{"compound": "hexagonal Sr5V3O12F", "space_group": "P63/m", "expt.": "refractive index 1.8576 (at 589 nm, middle principal value)", "method": "DFT-HSE06", "high-frequency relative permittivity": 3.10, "RI": 1.76, "optical anisotropy Δn": 0.012, "reflectivity below the band gap": 0.076, "electronic polarizability volume [Å³ per formula unit]": 31.7}